Simulation summary

[PBE] HfFe6Ge6 (P6/mmm): ΔE_f = -0.2 eV/atom